Crystal	Symmetry	Case	Functional	Remark	Result
titanium-doped 2H-MoSe2 (P63/mmc) at a doping level of 6.7×10²⁰ atoms/cm³ (4.17% Mo-site substitution)	-	layered crystal in bulk form, neutral dopant superlattice, r2SCAN+rVV10 cell parameters of the undoped host, SOC excluded	HSE06 on r2SCAN+rVV10 geometries	not checked against measurements; its carriers are neither clearly free nor bound	height of the conduction valley at 0.25 of the K-to-H distance above the conduction band minimum in the pristine host 0.170 eV; Δ(E_valley − E_CBM) on doping for the conduction valley at fraction 0.25 from K toward H 0.002 eV; energy of the K valence-band valley below the valence-band maximum in the undoped host 0.272 eV
alpha-quartz SiO2	-	carbon–potassium defect pair (C_Si–K_i), charge 0, spin 1/2, about C1 symmetry, nucleus: O with 1 C at 1.38 Å, 1 Si at 1.64 Å and 1 K at 2.80 Å, 1.38 Å from the atom with the most spin	HSE06	-	¹⁷O Fermi contact term -9.77 MHz; ¹⁷O anisotropic hfi parameter (A∥ − a)/2 -16.8 MHz; nuclear quadrupole coupling constant of ¹⁷O -9.18 MHz; asymmetry parameter η 0.46; atomic spin population (Voronoi partitioning) 0.087 electrons; PAW-sphere s spin population of the atom 0.001 electrons
Ni3Si	Pm-3m, cubic	one S atom captured by the Ni monovacancy, S coordination: 11 Ni + 1 Si, one Si atom shifted from Si site to Ni site	r²SCAN	-	partial charge on sulfur from Bader analysis -0.60 e; V_Bader(S) 13.1 Å^3
single zirconium adatom at an A-type step, with its square microfacet, on Pt(111)	-	-	transition-state theory on r2SCAN+rVV10 with PBEsol's prefactor	this method missed its lab check on barriers; the adatom is metastable, as it's lower once it enters or rearranges the surface; the slab's magnetism may be an artefact	terrace hopping rate per path at 25 °C 1.4e+10 s⁻¹; terrace hopping rate per path at 100 °C 4.1e+10 s⁻¹; terrace hopping rate per path at 250 °C 1.4e+11 s⁻¹
removal of O from RhO(cod)* to leave Rh(cod)* on Rh(100), with O adsorbed on the surface	-	cod: 1,5-cyclooctadiene	RPBE//rev-vdW-DF2	this method puts whole depositions too far uphill	reaction energy E_rxn, non-interacting separate adsorbates -0.18 eV
Si-doped AlP (F-43m, 6.25% of Al sites substituted, 1.5×10²¹ cm⁻³)	-	non-SOC calculation, ordered array of neutral impurities, host at its undoped r2SCAN lattice constants	TASK on r2SCAN geometries	the same calculation in HSE06 missed its lab check	calculated host band gap change from the same number of free electrons alone (jellium countercharge, no dopant atoms) -0.093 eV; optical mass of the pristine host at the same free-electron density with compensating jellium 0.427 m0; unscreened plasma energy ħω_p of the undoped host at the same electron density in jellium 2.22 eV
Ir grown on Ir(211) by thermal ALD from (1,3-butadiene)(cyclopentadienyl)iridium followed by O3 and then H2	-	doses: 10 Pa for 2 s then 100 Pa for 10 s then 100 Pa for 10 s, with 5 s purges	a mean-field microkinetic model on optB88-vdW//rev-vdW-DF2 (worse than guessing on published processes)	this model missed its lab check; every site acts as a step edge in the model; the precursor already loosens a ligand as it lands; the model has no sink for the precursor's carbon, so any that stays limits growth; no growth of Ir; that may be false, as this functional puts deposition too far uphill	net Ir atom uptake per ALD cycle at 100 °C 0.032 atoms/nm²
amorphous In-Ga-Zn-O (In:Ga:Zn = 3:2:1)	-	O atom (neighbours Ga at 1.82 Å (which has 4 O), In at 2.13 Å (6 O), In at 2.19 Å (6 O); 3.36 Å from the defect) at an O vacancy (charge +2; the missing O was bonded to 1 In and 2 Ga; nearest metals In at 2.3 Å, Ga at 2.3 Å, Ga at 2.4 Å, In at 2.9 Å and In at 3.4 Å), 1 eV broadening, energies calibrated against the measured ZnO peak	LAK with a full core hole on r2SCAN geometries	such values missed their lab check; a learned potential made the glass; includes a lasting rearrangement of the glass	O K-edge onset energy (σ = 0.25 Mb) 531.85 eV; spectral centroid E_c of the oxygen K-edge absorption in the range 528 to 548 eV 538.10 eV; E_peak (O K-edge XAS, peak 1 of 5) 533.8 eV; energy position of oxygen K-edge XANES peak 2 of 5 536.4 eV; energy of the 3rd of 5 peaks in the O K-edge XAS spectrum 538.4 eV; photon energy of the 4th of 5 absorption maxima at the oxygen K edge 541.7 eV
gas-phase dissociative electron attachment e⁻ + FeCpEt(CO)2 → FeCpEt(CO)⁻ (rearranged) + CO	-	-	r2SCAN-D4//ωB97X-D3(BJ)	not checked against measurements; the double hybrid and the other functionals disagree	thermochemical reaction threshold ΔE(0 K) 0.60 eV
the gas-phase ligand exchange B(CH3)3 + SiH3N(CH3)2 → B(CH3)2(N(CH3)2) + SiH3CH3	-	-	ωB97X-D3(BJ)	-	bond length r(B–C) (reactant 1, reacting bond) 1.58 Å; MBO of the reacting B–C bond in reactant 1 1.19; Hirshfeld charge of B in the first reactant 0.20 e; d(Si–N) of the reacting bond in the second reactant 1.72 Å; BO_Mayer(Si–N) of the reacting bond in reactant 2 1.11; Hirshfeld charge of the silicon atom in the second reactant 0.34 e
Ti at the coincidence interface of Mo(110) with β-Si3N4(0001)	-	most stable site, one solute atom per 1.05 nm², matched at 15:2 surface cells, rotated by 19.5°, Si3N4 strained by 3.6% and 1.5%	r²SCAN	an idealized interface, with no sites tried inside the Si3N4	Hirshfeld-projected local moment on the Ti impurity atom 0.00 Bohr magnetons
hexagonal La2O3	P-3m1	interstitial O, net spin 1 μB at charge +1 and 0 μB at charge 0	DD-r2SCAN	one charge is never the lowest (negative U); from an extrapolated curve; such values missed their lab check	ΔE_rel at q = +1, initial geometry q = 0 1.13 eV; dimensionless Huang–Rhys coupling constant S for the defect relaxing in charge state +1 from its charge 0 geometry 42
NbSi2	P6222, hexagonal	migration of the indium interstitial	RPBE on r2SCAN geometries	not checked against measurements	energy barrier for migration parallel to [001] 1.88 eV; E_m (3D) 2.16 eV; transition-state solution energy of In, highest saddle, vs. elemental bulk In 6.72 eV
Ge3≡Ge• center with its central Ge replaced by N near the interface between SiO2 and Ge(001)	-	in the germanium, 1.0 Å away from interface 2	HISS	one site in one model; not checked against measurements	passivation reaction energy (negative if exothermic) exchanging atoms with N2 molecules and Ge (Fermi level at mid-gap of Ge) 1.14 eV
RuSi	Pm-3m, cubic	[211] tensile deformation with full transverse and shear relaxation	r²SCAN	past the first instability in r2SCAN	d(Ru–Si) of the most stretched bond at tensile strain ε = 22.5% 3.115 Å; d(Ru–Si) of the most stretched bond at tensile strain ε = 25% 3.182 Å; d(Ru–Si) of the most stretched bond at tensile strain ε = 27.5% 3.249 Å
beta-Si3N4	P63/m, hexagonal	hafnium–phosphorus defect pair (Hf_Si–P_Si), energetically preferred configuration in each charge state	HSE06	not checked against measurements	formation energy change ΔE_form at the VBM for defect charge -1 and a -1.5% hydrostatic change in cell volume 302 meV; formation energy change ΔE_form at the VBM for defect charge -1 and a +1.5% hydrostatic change in cell volume -307 meV; formation enthalpy change of the defect in charge state -1 with -2% equibiaxial strain in the (001) plane, Fermi energy at the valence-band edge 652 meV; formation enthalpy change of the defect in charge state -1 with +2% equibiaxial strain in the (001) plane, Fermi energy at the valence-band edge -792 meV; strain-induced shift in formation energy for the lowest-energy defect orientation, uniaxial stress along [100], -1% strain, q = -1, E_F = E_VBM -30 meV; strain-induced shift in formation energy for the lowest-energy defect orientation, uniaxial stress along [100], +1% strain, q = -1, E_F = E_VBM -359 meV
SiC	P63mc, hexagonal	C replacing Si at the C-core 30-degree Shockley partial dislocation in the basal plane, 4H polytype, Burgers vector 1/3⟨1-100⟩, line along ⟨11-20⟩, glide plane (0001), core structure: glide set, with its core atoms paired along the line, one defect per 12.3 Å of line	HSE06 on r2SCAN geometries	the same calculation in r2SCAN missed its lab check in Si	segregation energy to the dislocation with E_F at VBM + 0.46 eV, sign chosen so that positive means attraction 0.64 eV; segregation energy to the dislocation with E_F at VBM + 2.39 eV, sign chosen so that positive means attraction 0.64 eV
monoclinic HfO2	P21/c	F on O's site next to In on Hf's site, charge -1, spin 1/2, on the O site with 3 Hf at a mean 2.08 Å, about C1 symmetry, nucleus: F with 2 Hf at 2.09 to 2.18 Å, 1 In at 2.28 Å and 1 O at 2.37 Å, part of the defect, 2.28 Å from the atom with the most spin	r2SCAN on HSE06 geometries	this charge is never the stable one	atomic spin population (Voronoi partitioning) 0.053 electrons
amorphous In-Ga-Zn-O (In:Ga:Zn = 5:1:6)	-	O atom (bonded to 2 In and 2 Zn; 2.76 Å from the defect) at interstitial H (charge -1; as a hydroxyl; nearest metals Zn at 2.2 Å, Zn at 2.4 Å, In at 2.5 Å, Zn at 2.7 Å and In at 2.7 Å)	LAK on r2SCAN geometries	such values missed their lab check; a learned potential made the glass; it may ionize in a larger cell; metals trap two of the electrons, and in HSE06 such forms are almost never as stable as charge +1	¹⁷O quadrupole coupling constant (C_Q) 4.08 MHz
product complex of the gas-phase abstraction Al(CH3CH(CH3)O)(CH3)2 + NH2 → Al(CH3CH(CH2)O)(CH3)2 + NH3	-	total electron spin 1/2	ωB97X-D3(BJ)	-	molar entropy at 298 K and 1 bar referenced to the isolated reactants -153.4 J/(mol K); additional inter-reactant Al–N bond distance 2.07 Å; Mayer bond order (MBO) of the additional Al–N bond linking the reactants 0.50; net Hirshfeld charge on the first reactant moiety -0.14 e; net spin population on the first reactant fragment 0.98
fivefold-coordinated site on the α-AlF3 (01-12) surface	-	reaction Al(acnac)3* → Al vacancy + Al(acnac)3(g) (acnac = 4-iminopent-2-en-2-olate) at a top Al atom (originally bonded to 5 F), 1.92 nm^2 surface supercell	ωB97M-V//r2SCAN+rVV10	not checked against measurements; a state may be metastable	desorption energy (E_des) of the etch product 4.57 eV
the aqueous cleavage of the Si-Si bond of Si(SiH3)2F-SiH3 (a cluster model of silicon) by acid hydrolysis with H3O⁺	-	3 further explicit waters, etchant at 1 mol/L, associative path	ωB97M-V/SMD//B3LYP-D4	this method missed its lab check; probably too high, as the hydronium must stay beside the bond	G_rel of the reactant complex (RC) at 25 °C, with the infinitely separated reactants set to zero 36.4 kJ/mol; ΔG‡ of TS2 for Si–Si scission with 2 H transfers at 25 °C, measured from the separated reactants 166.4 kJ/mol; Gibbs energy ΔG of the post-reactive complex relative to the reactants at infinite separation (25 °C) -45.8 kJ/mol
Si(001)–Si4O5N2 interface	-	Si atom (bonded to 1 H at 1.47 Å, 1 N at 1.71 Å and 2 Si at 2.33 to 2.35 Å; bonded to the added H; 1.2 Å into the Si from the interface) at interstitial H (charge -1; 0.1 Å into the amorphous Si4O5N2 from the interface) in a stack	HSE06	one small model of the interface	q_IAO(Si) in the ground state 0.57 e
rutile GeO2	P42/mnm	vacancy of Ge, net spin 2 μB at charge -2 and 1 μB at charge -3	r²SCAN	the carrier changes its orbital on the way; from an extrapolated curve; such barriers missed their lab check, and real ones can be far lower	classical hole capture barrier at charge -3 from the configuration coordinate diagram 0.05 eV